Q: What does HSE06 give for Cr4VNb [F-43m, cubic] (1 + 1 superlattice)?
A: The D(E) averaged from about 0.4 eV below to about 0.4 eV above EF is 0.717 states/eV per atom.